Simulation summary

r2SCAN predicts that LiTlCaO3 (Imm2) has a mean atomic volume of 13 Å³ per atom.

r2SCAN predicts that LuMnGe (P4/nmm) has a heat of formation of -0.7 eV per atom.

PBE gives Lu2UO6 (No. 136) a magnetic moment per atom of 0.0 Bohr magnetons per atom.

r2SCAN gives VSiB (No. 141) a magnetic moment per atom of 0.0 Bohr magnetons per atom.

HSE06 predicts that cubic BaTiO3 has a heat of formation of -3.2 eV per atom. As measured, BaTiO3 (P4mm) has a formation enthalpy of -1659.8 kJ/mol, or -3.4405 eV/atom (298 K).

r2SCAN+rVV10 predicts that LaPdBi2 (P4/nmm) has a magnetic moment per atom of 0.0 Bohr magnetons per atom.

r2SCAN gives ThMnCoSi2 (No. 139) a magnetic moment per atom of 0.0 Bohr magnetons per atom.

r2SCAN+rVV10 gives Fr2CdSnPo4 (No. 70) a heat of formation of -0.6 eV per atom.

r2SCAN+U predicts that KNi2O4 (No. 166) has a density of 4.19 g/cm³.

r2SCAN+U predicts that MnV2O5 (C2/c) has a max. atomic moment of 4.16 μ_B, a μ_0M_s of 0.00 T and a ferromagnetic stabilization energy relative to the lowest competing magnetic order of -33.6 meV per magnetic atom.

r2SCAN predicts that monoclinic double perovskite La2MgHfO6 has a heat of formation of -3.6 eV per atom.

r2SCAN+U gives Lu2CuTiO6 (No. 26) a magnetic moment per atom of 0.0 Bohr magnetons per atom.

r2SCAN+rVV10 predicts that K3P7S19 (No. 1) has a heat of formation of -0.5 eV per atom.

r2SCAN gives PdAlS2 (No. 11) a mean atomic volume of 19 Å³ per atom.

r2SCAN+U predicts that Na4Co3O8 (No. 213) has a density of 4.12 g/cm³ and a signed distance to the hull of all other phases (positive above) of 85 meV atom⁻¹.

r2SCAN+rVV10 predicts that Cs2NaIrF6 (No. 166) has a magnetic moment per atom of 0.0 Bohr magnetons per atom.